[PET-OMat-S (machine-learned potential)] rock-salt SrTe in Fm-3m: volume = 38.0 Å³ per atom
[DFT-PBEsol] Ta2NbCo9 in P-3m1, at 10 GPa: volume = 11.1 Å³ per atom